Computed values

At the HSE06 level, the (1 0 1) face of Ca-Mg compound Ca₄Mg [I4/m] (11.1 Å film) shows a work function of 2.7 eV.
At the HSE06 level, a thin film exposing the (101) face of WSi (tungsten silicide) (about 11 Å thick, with C for the outermost Si) shows a calculated band-gap energy of 0.0 eV.
According to r2SCAN, the Ag_Pd defect (site 2 of 3) in La₂ScPd₄Sb₃ (lanthanum scandium palladium antimonide) [P4̄m2] (25% Ag) has an average DOS within approximately ±0.4 eV of the Fermi level of 0.426 states/eV per atom.
At the PBEsol+DMFT level, Sc₂FeAl₄Ge₂ (scandium iron aluminum germanide) [I4/mmm] shows a long-time d-shell moment in the paramagnet (maximum over sites) of 0.193 Bohr magnetons, a largest instantaneous d-shell moment m_inst of 1.600 Bohr magnetons and a mass enhancement factor of 1.103.